Calculated properties

With r2SCAN, we obtain for Ti6RhGa5 in Immm a plasma frequency of 1.79 eV, a rms Fermi velocity of 1.74 ×10⁵ m/s, a resistivity times mean free path of 29.8 ×10⁻¹⁶ Ω m², a lowest plasma frequency of 1.75 eV, a highest plasma frequency of 1.84 eV and a resistivity times mean free path along best axis of 29.3 ×10⁻¹⁶ Ω m².
Calculations on PS₂ in C2 with r2SCAN+rVV10 yield a bulk over shear modulus of 2.69, a longitudinal sound speed of 3.64 km/s, a transverse sound speed of 1.81 km/s, a mean sound speed of 2.04 km/s, a Debye temperature of 213 K and a minimum lattice thermal conductivity of 0.50 W/(m K).
Calculations on La₃RhSi₃ in C2/m with HSE06 yield a calculated band gap of 0.00 eV.
With r2SCAN, we obtain for MgNi₆Si₆ in P6/mmm an interband ε2 (0.5 eV) of 51, an interband ε2 (0.75 eV) of 50, an interband ε2 (1 eV) of 25, an interband ε2 (1.25 eV) of 21, an interband ε2 (1.5 eV) of 24 and an interband ε2 (2 eV) of 17.
With r2SCAN+rVV10, we obtain for C₁₃H₁₂N₂O₄S₂ in P-1 a volume of 10.6 Å³/atom.
With r2SCAN, we obtain for CrPt7 in Fm-3m a calculated band gap of 0.00 eV.
With r2SCAN, we obtain for TmAlGe in Cmcm a plasma frequency of 4.30 eV, a rms Fermi velocity of 7.42 ×10⁵ m/s, a resistivity times mean free path of 20.8 ×10⁻¹⁶ Ω m², a lowest plasma frequency of 3.54 eV, a highest plasma frequency of 4.93 eV and a resistivity times mean free path along best axis of 15.0 ×10⁻¹⁶ Ω m².
Calculations on ScHfW4 in F-43m with r2SCAN yield a states at Fermi level with spin-orbit coupling of 0.58 per eV per atom and a cohesive energy with spin-orbit coupling of 6.77 eV/atom.
With r2SCAN, we obtain for Sc₈RhZn₂ in C2/m a mean Bader charge (Sc) of 1.16 e, a mean Bader charge (Rh) of -3.79 e and a mean Bader charge (Zn) of -2.75 e.
With r2SCAN, we obtain for Cr₂FeB₂ in Immm a colour CIELAB (L*) of 79, a colour CIELAB (a*) of 0.00, a colour CIELAB (b*) of 0.00 and a colour CIELAB (C*) of 1.
With r2SCAN, we obtain for Mg₂Hf₂Rh₃ in R-3m a mean interband ε2 from 800 to 2500 nm of 32.
With r2SCAN+U, we obtain for Mg14ZnNiO16 in Pmmm a mean Bader basin volume (Mg) of 4.5 Å³, a mean Bader basin volume (Zn) of 8.4 Å³, a mean Bader basin volume (Ni) of 8.7 Å³ and a mean Bader basin volume (O) of 13.7 Å³.
With r2SCAN+rVV10, we obtain for Ba₂SrSn₂Sb₄ in C2/m (remark: metallic, and in good metals electrons carry most of the heat) a bulk over shear modulus of 2.24, a longitudinal sound speed of 2.87 km/s, a transverse sound speed of 1.52 km/s, a mean sound speed of 1.70 km/s, a Debye temperature of 154 K and a minimum lattice thermal conductivity of 0.31 W/(m K).
With r2SCAN, we obtain for LaSc₂In₂ in P4/mbm a shear modulus of 38.4 GPa, a Young's modulus of 95.4 GPa, a Poisson ratio of 0.24, a density of 6.00 g/cm³, a hydrostatic bulk modulus of 61.9 GPa and a universal anisotropy index of 0.17.
Calculations on NaAgZr₂F₁₁ in P-1 with r2SCAN shifted to the HSE06 gap yield a refractive index at 589 nm (at 56° from b) of 1.48, a refractive index at 589 nm (at 39° from b) of 1.55 and a refractive index at 589 nm (at 37° from a) of 1.58.
With r2SCAN+U, we obtain for CsCdMoF₆ in Imma a Curie Weiss temperature of -3.1 K.